Simulation summary

| formula | symmetry | case | functional | remark | result |
|---|---|---|---|---|---|
| hydroxylated monoclinic HfO2(-111), with 2.3 terminal OH and 2.3 bridging OH per nm², after adding 3.1 HF per nm² | - | one impact of a neutral 25 eV Ar atom, incident along the normal, aimed at a point 0.1 Å from the highest Hf atom, on a line that passes 0.69 Å from F 0.3 Å above the top and 0.10 Å from Hf 1.6 Å below the top, slab at 0 K, at the moment of the greatest force on the projectile | PBEsol on r2SCAN geometries | not checked against measurements; one trajectory, not a mean | potential energy (relative to the slab at rest and the projectile far away) 7.15 eV |
| zinc blende GaN co-doped with 4.17% Li and 4.17% Ta on the cation sites | - | relaxed lattice parameters and positions (zero stress), one Ga44Li2Ta2N48 SQS, no configurational averaging | r2SCAN+rVV10 | not checked against measurements | energy relative to the wurtzite phase 45.7 meV per formula unit |
| amorphous Al2O3 surface with OH at an areal density of 7.2 nm⁻² | - | Zn atom (in C2H5Zn; bonded to C, and to 2 O of the surface) of the adsorbed product of the step O-H* + ZnEt2 → O-ZnEt* + C2H6, 0.90 nm⁻² coverage | r2SCAN on r2SCAN+rVV10 geometries | one small patch, and a learned potential made the glass; the surface is metastable, as it has a lower form; the product may have lower forms | Bader charge of Zn (ground state) 1.01 e; Bader charge of Zn (with the core hole, counting its charge) 1.58 e; adsorbate's gain of Bader electrons with the core hole (which overstates the charge transfer) 0.21 |
| zinc monoxide (ZnO) | - | Na substituting for Zn paired with Cu substituting for Zn, charge 0, spin 1, about Cs symmetry, nucleus: Zn with 4 O at 1.95 to 2.04 Å, 3.23 Å from the atom with the most spin, mean of 2 alike | DD-PBE0 on HSE06 geometries | - | quadrupole coupling eQVzz/h of ⁶⁷Zn 12.3 MHz; net spin on the atom (in its Voronoi cell) 0.005 electrons |
| adsorbate-free AlN(10-10) | - | ordered monolayer of the phosphonic acid C11H25O3P (R-PO(OH)2 → RPO3H* + H*, R = undecyl, H* on a surface anion), coverage 2.59 molecules nm⁻², 2 per surface cell | rev-vdW-DF2 | this kind of calculation missed its lab check; such changes were mostly too negative; protons moved, so the layer isn't quite the equation's product | change in work function on coating (the step in the vacuum level, with no band bending) 1.63 eV |
| N vacancy near the SiO2/Al0.25Ga0.75N interface, polar faces of Al0.25Ga0.75N | - | d = 5.8 Å from interface 2 into Al0.25Ga0.75N, (000-1) N-face of Al0.25Ga0.75N abutting SiO2, NN: 2 Al + 2 Ga | TASK | one site in one model; includes a wider rearrangement of the stack; not converged with the cell's size; an unsure charge correction; the same calculation in HSE06 missed its lab check | effective correlation energy U (charge +2) -0.26 eV |
| gaseous Mn(CF3)(CO)4 | - | name: tetracarbonyl(trifluoromethyl)manganese | PBE0-D3(BJ)//ωB97X-D3(BJ) | not checked against measurements; a ground state's spin is unsure | adiabatic ionization energy 8.53 eV |
| interstitial O near the interface of orthorhombic Hf0.5Zr0.5O2(100) on amorphous SiO2 | - | 0.1 Å into the orthorhombic Hf0.5Zr0.5O2 from interface 1, bonded to 2 Hf + 1 Zr at charge +1, bonded to 1 Hf + 1 Si + 1 Zr at charge -2 | DFT-HSE06 | one site in one model; a metastable level; the defect moves or rebonds away from this site; this method missed its lab check; includes rebonding | mass-weighted displacement ΔQ between the charge states (0/-1) 11.2 amu^½ Å |
| gallium mononitride (GaN) | - | Sc substituting for Ga paired with As substituting for N, charge +2, spin 1, about Cs symmetry, nucleus: Ga with 3 N at 1.89 to 1.91 Å and 1 As at 2.39 Å, 2.39 Å from the atom with the most spin | DD-PBE0 on HSE06 geometries | - | quadrupole coupling eQVzz/h of ⁶⁹Ga 47.5 MHz; net spin on the atom (in its Voronoi cell) 0.058 electrons |
| bare Ru(0001) | - | reaction RuCp2 → Ru(C5H5)* + C5H5* (dissociative adsorption), 1.01 nm² cell | r2SCAN+rVV10 | this method missed its lab check on barriers; a higher saddle may lie on the way; crowded by its periodic images; the saddle covers only a later part of the step; the saddle covers only part of the step; the saddle may be that of another motion | reverse barrier 0.75 eV |
| aqueous conversion of [La(C3H2O4)2(H2O)7]⁻ (tricapped trigonal prismatic, singlet, ligand bound by 2 carboxyl O) to [La(C3H2O4)2(H2O)6]⁻ (tricapped trigonal prismatic, singlet, ligand bound by 3 carboxyl O) | - | balanced by liquid water; ligand, in any protonation state: malonate | ωB97M-V/SMD//B3LYP-D4 with no outer waters | not checked against measurements | standard Gibbs energy change at 25 °C -5.0 kJ/mol |
| tantalum(III) nitride (TaN) | Fm-3m | suspended (100)-oriented film, 1.32 nm in thickness,, thickness of 6 atomic planes | DFT-r2SCAN | not checked against measurements | excess energy over the bulk crystal (0 K) 0.051 eV/atom; excess energy per nominal surface area (0 K) 0.50 J/m² |